r²SCAN+rVV10 with HSE06 band edges predicts that a carbon vacancy (V_C) in C₁₂H₁₂Br₂CdN₂O₂ in No. 2 (site 2i at 0.41 0.83 0.52, in equilibrium with the phases into which the crystal would decompose) (remark: further charges may be stable) has a formation energy with Fermi level at valence band top (charge 0) of 0.89 eV and a formation energy with Fermi level at valence band top (charge -1) of 4.56 eV.